Simulation summary

| Formula | Case | Method | Remark | Result |
|---|---|---|---|---|
| Si₀.₅Ge₀.₅(100) surface with each dimer's Si bearing OH and its Ge bearing H, on alternate sides of the dimer row | reaction Ge-H* + Ru(EtCp)2 → Ge-Ru(EtCp)* + EtCpH (Ru(EtCp)2 = bis(ethylcyclopentadienyl)ruthenium), 1.22 nm² supercell, gas pressure 10 Pa | transition-state theory on optB88-vdW//r²SCAN+rVV10 | r2SCAN+rVV10 missed its lab check on sticking probabilities; a lower path may exist; crowded by its periodic images; one random arrangement of the alloy | log10 of the net rate per site in s⁻¹, ignoring competing reactions (150 °C) -11.5; log10 of the net rate per site in s⁻¹, ignoring competing reactions (250 °C) -9.3; log10 of the net rate per site in s⁻¹, ignoring competing reactions (350 °C) -7.8; log10 of the net rate per site in s⁻¹, ignoring competing reactions (450 °C) -6.8 |
| bare Ru(0001) | reaction CH3O3S* + H2O → MeSO3H + OH* at a full inhibitor layer of methanesulfonic acid (bound by MeSO3H → CH3SO3* + ½ H2; 5.7 per nm²), 1.57 nm² cell, gas at 10 Pa | transition-state theory on r²SCAN+rVV10 | this method missed its lab check on layers' densities and losses; the loss may only thin the layer; the reference surface relaxed to a lower form; the top comes before the co-reactant splits | log10 of the net rate per site in s⁻¹, ignoring competing reactions (150 °C) -22.2; log10 of the net rate per site in s⁻¹, ignoring competing reactions (250 °C) -17.9; log10 of the net rate per site in s⁻¹, ignoring competing reactions (350 °C) -14.9; log10 of the net rate per site in s⁻¹, ignoring competing reactions (450 °C) -12.8 |
| amorphous Al₂O₃ with 7.2×10¹⁴ OH/cm² | reaction [C8H17O3P]H* + MoO2Cl2 → [C8H17O3P]MoO2Cl* + HCl at a full inhibitor layer of octylphosphonic acid (bound by OctPO3H2 → OctPO3H2*; 4.5 per nm²), 1.11 nm² supercell, gas pressure 10 Pa | transition-state theory on rev-vdW-DF2//r²SCAN+rVV10 | not checked against measurements; a chelated product may be lower; from a constrained structure, not a true saddle; one patch of a glass that a learned potential made; the constraint may raise the top; the products lie above the transition state; the reference layer relaxed to a lower form; the slab has a lower form; with estimated vibrations | log10 of the net rate per site in s⁻¹, ignoring competing reactions (250 °C) -13.0; log10 of the net rate per site in s⁻¹, ignoring competing reactions (400 °C) -10.2; log10 of the net rate per site in s⁻¹, ignoring competing reactions (550 °C) -8.3 |
| bare Cu(100) | reaction Hf(NMe2)4 → Hf(NMe2)3* + NMe2* (Hf(NMe2)4 = tetrakis(dimethylamido)hafnium) at a full inhibitor layer of aniline (bound by aniline → C6H6N* + ½ H2; 3.9 per nm²), 1.01 nm² cell, gas at 10 Pa | transition-state theory on rev-vdW-DF2//r²SCAN+rVV10 | not checked against measurements; a higher saddle may lie on the way; a lower path may exist; an unconfirmed saddle; the inhibitors move aside, over an unknown barrier; the product can fall back, so it assumes a further step that takes 1 s; with estimated vibrations | log10 of the net rate per site in s⁻¹, ignoring competing reactions (150 °C) -34.4; log10 of the net rate per site in s⁻¹, ignoring competing reactions (250 °C) -30.1; log10 of the net rate per site in s⁻¹, ignoring competing reactions (350 °C) -28.2 |